First-principles data

Compound & Space group & Functional & ε(0) \\
\hline
triclinic Y3BiO6 & P-1 & r²SCAN & 17 \\